DFT results

Q: What does HSE06 on r2SCAN+rVV10 geometries give for the antipolar Pbca phase of HfO2 with 12.5% Ti substitution on the cation sublattice (zero stress, one Hf28Ti4O64 special quasirandom structure (SQS)) (remark: not checked against measurements)?
A: The relative energy with respect to the ferroelectric Pca2_1 phase is -6.2 meV per formula unit.

Task: estimate the ωB97M-V//ωB97X-D3(BJ) result for gaseous SeO2(OH) (name: hydroxodioxoselenium) (remark: spin-contaminated).
Answer: oxygen 2p content of the orbital vacated by vertical electron removal 75 %, selenium 4p content of the orbital vacated by vertical electron removal 10 %, selenium 4s content of the orbital vacated by vertical electron removal 10 % and r_rms (ionized orbital, vertical ionization) 1.5 Å

Task: estimate the optB88-vdW//rev-vdW-DF2 result for SiF3(a) → SiF2(a) + F(a) on NiSi(111)-Ni/Si (remark: the same calculation in rev-vdW-DF2 missed its lab check).
Answer: ETS − EIS, with the adsorbed reactant as initial state 0.71 eV

Q: What does ωB97M-V/SMD//B3LYP-D4 give for the second transition state in the aqueous oxidation of the Si-H bond of Si(GeH3)2(SiH3)-H (a cluster model of SiGe) by HO2⁻ (3 further explicit waters, etchant at 1 mol/L, multistep oxidation; at this point: H-O forms, Si-H breaks and O-O breaks) (remark: probably too high, as this functional overestimates saddles with a long O-O bond)?
A: The WBI(Si–H_leaving) is 0.59, the net atomic charge of the silicon centre from intrinsic atomic orbitals is 0.49 e and the IAO charge q(H) of the leaving atom is -0.09 e.

Task: estimate the r2SCAN on r2SCAN+rVV10 geometries result for the reaction Si-Si + H2 → Si-H + H-Si of one molecule with one Si-Si bond in hydrogenated amorphous silicon carbide (a-SiC:H, 42 at.% H, Si40C44H60 cell) (mean value for 3 representative bonds) (remark: the same calculation in r2SCAN+rVV10 missed its lab check on reaction energies; the glass is a bond-switching model).
Answer: ΔEr with respect to the isolated gas molecule and the empty glass host (exothermic if < 0) 0.76 eV

Q: What does r2SCAN give for a Zn atom (bonded to 3 O; to 4 O without the defect; 3.45 Å from the defect) at interstitial H (charge -1; as a hydroxyl; nearest metals Zn at 2.4 Å, Zn at 2.4 Å, In at 2.6 Å, Zn at 2.7 Å and Zn at 2.7 Å) in a-InGaZnO (In:Ga:Zn = 1:3:6) (remark: not checked against measurements; a learned potential made the glass; metals trap two of the electrons, and in HSE06 such forms are almost never as stable as charge +1; without the cell's charged background, about 0.2 eV higher per unit of positive charge; with the core hole its sign may differ)?
A: The initial-state Zn 1s core-level shift (CLS) from the mean Zn binding energy in the defect-free film is 0.81 eV and the initial-state zinc 1s core-electron binding energy minus that of the same atom without the defect is 0.05 eV.

Task: estimate the r2SCAN result for an O atom (bonded to 2 In, 1 Ga and 1 Zn at 1.86 to 2.53 Å) in a-InGaZnO (In:Ga:Zn = 2:1:1) (pristine structure from quench run 6) (remark: such values missed their lab check; a learned potential made the glass).
Answer: nuclear quadrupole coupling constant C_Q of ¹⁷O -2.40 MHz and electric-field-gradient (EFG) asymmetry η 0.30

Q: What does optB88-vdW//rev-vdW-DF2 give for CH3CH2CH2CH3(a) → CH3CH2CH2CH2(a) + H(a) on TiN(100)-N/Ti (remark: not checked against measurements)?
A: The reaction energy at infinite separation of the adsorbed species is 0.98 eV.

Task: estimate the r2SCAN result for an O atom (bonded to 2 In and 2 Zn; to 2 In and 1 Zn without the defect; 3.08 Å from the defect) at interstitial H (charge +1; as a hydroxyl; nearest metals Zn at 2.4 Å, Zn at 2.6 Å, In at 2.7 Å, Ga at 3.0 Å and In at 3.0 Å) in amorphous phase of InGaZnO4 (270 K/ps quench) (remark: not checked against measurements; a learned potential made the glass; includes a lasting rearrangement of the glass; without the cell's charged background, about 0.2 eV higher per unit of positive charge; with the core hole its sign may differ).
Answer: initial-state O 1s core-level shift (CLS) from the mean O binding energy in the defect-free film -0.14 eV and initial-state oxygen 1s core-electron binding energy minus that of the same atom without the defect 0.21 eV

Task: estimate the rev-vdW-DF2 result for atomic aluminum adsorbed as a layer on Ir(100) (in-plane cell area 1.19 nm²).
Answer: work function at a coverage of 0.8 per nm² 5.40 eV, average Bader charge per adsorbate at a coverage of 0.8 nm⁻² 1.50 e, work function at a coverage of 3.4 per nm² 4.53 eV, average Bader charge per adsorbate at a coverage of 3.4 nm⁻² 1.48 e, work function at a coverage of 5.0 per nm² 4.09 eV and average Bader charge per adsorbate at a coverage of 5.0 nm⁻² 1.46 e

Task: estimate the r2SCAN+rVV10 result for the reaction Ru(tmm)(CO)3 → Ru(tmm)(CO)2* + CO (Ru(tmm)(CO)3 = tricarbonyl(trimethylenemethane)ruthenium) at a full inhibitor layer of 3-hexyne (bound by hexyne + H* → C6H11*; 2.7 per nm²) on amorphous MoO3 with 4.1 OH per nm² (a model of molybdenum's native oxide) (1.46 nm² cell) (remark: not checked against measurements; an unconfirmed saddle; one patch of a glass that a learned potential made).
Answer: ΔETS (vs. separated reactants) 1.41 eV, surface reaction barrier starting from the adsorbed state 1.94 eV and shift of the transition-state energy by the inhibitor, inhibited less uninhibited surface, each at its best site 0.25 eV

Task: estimate the harmonic transition-state theory on r2SCAN+rVV10//rev-vdW-DF2 result for the surface dissociation step O2(ad) → 2 O(ad) on rhodium(211) with a pre-existing oxygen coverage of 16.9 atoms per nm² (in-plane cell area 1.07 nm²) (remark: the same calculation in rev-vdW-DF2 missed its lab check on clean surfaces' barriers; the surface itself rearranges; an adsorbed state may be short-lived; the layer has a lower arrangement that the search missed; the energy of spin polarization is rev-vdW-DF2's; may include a further rebuilding of the surface; the layer is metastable; the products may have a lower form, or attract; the slab's lower magnetic state isn't used).
Answer: 300 °C reverse rate constant per site at unit coverages, log10(k/s⁻¹) 7.6

Q: What does PBE0-D3(BJ)//ωB97X-D3(BJ) give for the gas-phase dissociative ionization e⁻ + SiEtCl → SiCl⁺ + C2H5 + 2 e⁻ (remark: not checked against measurements)?
A: The thermodynamic energy threshold E_thr at 0 K is 10.29 eV.

Task: estimate the rev-vdW-DF2//r2SCAN+rVV10 result for the reaction HfI4 → HfI3* + I* at a full inhibitor layer of pyridine (bound by pyridine → C5H4N* + ½ H2; 4.7 per nm²) on clean W(110) (A = 1.48 nm² per cell) (remark: not checked against measurements; the inhibitors move aside, over an unknown barrier).
Answer: energy change of reaction from isolated reactants to adsorbed products 0.30 eV

Q: What does r2SCAN give for an O atom (bonded to 1 In and 2 Zn at 1.87 to 2.10 Å) in a-InGaZnO (In:Ga:Zn = 2:2:1) (pristine structure from quench run 7) (remark: such values missed their lab check; a learned potential made the glass)?
A: The nuclear quadrupole coupling constant C_Q of ¹⁷O is 4.89 MHz and the electric-field-gradient (EFG) asymmetry η is 0.38.

Q: What does transition-state theory on r2SCAN+rVV10 give for the reaction Ru(EtCp)2 → Ru(EtCp)* + EtCp* (Ru(EtCp)2 = bis(ethylcyclopentadienyl)ruthenium) at a full inhibitor layer of butanal (bound by butanal → C4H7O* + ½ H2; 5.9 per nm²) on clean Mo(110) (cell footprint 1.54 nm², gas pressure set to 10 Pa) (remark: not checked against measurements; a structure isn't fully relaxed; from a constrained structure, not a true saddle; with estimated vibrations)?
A: The log10 of the pre-exponential factor for the reaction from the adsorbed state in s⁻¹ at 250 °C is 12.9 and the decadic logarithm of the rate coefficient in s⁻¹ for reaction out of the adsorbed state at 250 °C is -68.8.